First-principles data

## Al₄GeHfO₁₀ (space group Amm2, no. 38), under 5 GPa
DFT-HSE06 results
remark: without LO-TO splitting
highest-frequency Γ mode without LO–TO splitting: 927 cm-1

## TiPd₄ (space group I4/m, no. 87)
DFT-HSE06 results
remark: without LO-TO splitting
highest-frequency Γ mode without LO–TO splitting: 195 cm-1

## Nb₃WO₈ (space group Pm3̄m, no. 221)
DFT-PBEsol results
remark: without LO-TO splitting
highest-frequency Γ mode without LO–TO splitting: 552 cm-1

## ScGaWO₆ (space group P3̄1c, no. 163), at the lattice parameters of ScInWO₆
DFT-r2SCAN results
remark: without LO-TO splitting
highest-frequency Γ mode without LO–TO splitting: 746 cm-1

## YZrPSe (space group R3m)
DFT-PBEsol results
remark: without LO-TO splitting
highest-frequency Γ mode without LO–TO splitting: 364 cm-1

## InAsS (space group P2₁/m, no. 11), +2.4% [100] uniaxial strain
BEEF-vdW results
remark: without LO-TO splitting
highest-frequency Γ mode without LO–TO splitting: 277 cm-1

## LaRh₂Si₂N (space group I4/mmm, no. 139)
DFT-r2SCAN results
remark: without LO-TO splitting
highest-frequency Γ mode without LO–TO splitting: 968 cm-1

## Ba₄SrTe₅ (space group R3̄m, no. 166), +2.4% [0001] uniaxial strain
SevenNet-0 (machine-learned potential) results
remark: without LO-TO splitting
highest-frequency Γ mode without LO–TO splitting: 112 cm-1

## Pb₂InO₃F (space group P4/nmm, no. 129)
HISS results
remark: without LO-TO splitting
highest-frequency Γ mode without LO–TO splitting: 664 cm-1

## NiAs-type SnCu, (0001) plane strained biaxially by -1%
PET-MAD-S 1.6 (machine-learned potential) results
remark: without LO-TO splitting
highest-frequency Γ mode without LO–TO splitting: 218 cm-1

## cubic antiperovskite Ca3GeO (space group Pm-3m), at 8 GPa
BLYP results
remark: without LO-TO splitting
highest-frequency Γ mode without LO–TO splitting: 407 cm-1

## MgAg₂SiSe₄ (space group Pmn2₁, no. 31)
DFT-PBEsol results
remark: without LO-TO splitting
highest-frequency Γ mode without LO–TO splitting: 422 cm-1

## cubic manganese hexafluorozirconate, (001) plane strained biaxially by +1%
DFT-r2SCAN results
remark: without LO-TO splitting
highest-frequency Γ mode without LO–TO splitting: 628 cm-1

## Sr3OS2 (space group P-3m1)
DFT-PBEsol results
remark: without LO-TO splitting
highest-frequency Γ mode without LO–TO splitting: 330 cm-1

## Y₂CoSn₃ (space group Cm, no. 8)
DFT-PBEsol results
remark: without LO-TO splitting
highest-frequency Γ mode without LO–TO splitting: 265 cm-1

## HfRuIrSi₂ (space group I4̄m2, no. 119)
MACE-MPA-0 (machine-learned potential) results
remark: without LO-TO splitting
highest-frequency Γ mode without LO–TO splitting: 513 cm-1

## CdScS₂ (space group R3̄m, no. 166), at the lattice parameters of MgScS₂
DFT (LDA) results
remark: without LO-TO splitting
highest-frequency Γ mode without LO–TO splitting: 336 cm-1

## AgInI₄ (space group I4̄, no. 82), under 3 GPa
HISS+SOC results
remark: without LO-TO splitting
highest-frequency Γ mode without LO–TO splitting: 194 cm-1

## AsPO₄ (space group Cmcm, no. 63)
DFT-PBEsol results
remark: without LO-TO splitting
highest-frequency Γ mode without LO–TO splitting: 1061 cm-1

## SnGe₅Si₂ (space group Cmm2, no. 35), +4.5% biaxial strain in (001), no Poisson relaxation
DFT-PBEsol results
remark: without LO-TO splitting
highest-frequency Γ mode without LO–TO splitting: 339 cm-1

## Pd₃Sn₂S₂ (space group R3̄m, no. 166)
DFT-PBEsol results
remark: without LO-TO splitting
highest-frequency Γ mode without LO–TO splitting: 342 cm-1

## MgAl₂Se₄ (space group R3̄m, no. 166)
vdW-DF3-opt2 results
remark: without LO-TO splitting
highest-frequency Γ mode without LO–TO splitting: 462 cm-1

## InTlBi2 (space group I-42d)
DFT-r2SCAN results
remark: without LO-TO splitting
highest-frequency Γ mode without LO–TO splitting: 139 cm-1

## Ga₂Al₂N₃As (space group Cmm2, no. 35)
DFT-r2SCAN results
remark: without LO-TO splitting
highest-frequency Γ mode without LO–TO splitting: 587 cm-1

## NiAsTe (space group Pmn2₁, no. 31), at the lattice parameters of NiAsSe
DFT-r2SCAN results
remark: without LO-TO splitting
highest-frequency Γ mode without LO–TO splitting: 304 cm-1

## LaAgTe (space group P4/nmm, no. 129)
DFT-HSE06 results
remark: without LO-TO splitting
highest-frequency Γ mode without LO–TO splitting: 142 cm-1

## cobalt mononitride (space group F4̄3m, no. 216), under uniaxial strain of -4.5% in the [110] direction, other dimensions fixed
PET-OMAD-S (machine-learned potential) results
remark: without LO-TO splitting
highest-frequency Γ mode without LO–TO splitting: 680 cm-1

## RhCuAs (space group F-43m)
AM05 results
remark: without LO-TO splitting
highest-frequency Γ mode without LO–TO splitting: 244 cm-1

## V5Pb (space group Cmmm)
PET-OMat-S (machine-learned potential) results
remark: without LO-TO splitting
highest-frequency Γ mode without LO–TO splitting: 305 cm-1

## hexagonal close-packed aluminum, under uniaxial strain of +1.6% in the [0001] direction, other dimensions fixed
vdW-DF3-opt1 results
remark: without LO-TO splitting
highest-frequency Γ mode without LO–TO splitting: 286 cm-1

## BaSr₂Hf₃O₉ (space group P4/mmm, no. 123)
DFT-PBEsol results
remark: without LO-TO splitting
highest-frequency Γ mode without LO–TO splitting: 796 cm-1

## Hg₂Zn₂Se₃Te (space group Cm, no. 8), (001) plane strained biaxially by -1.2%
DFT-PBEsol results
remark: without LO-TO splitting
highest-frequency Γ mode without LO–TO splitting: 216 cm-1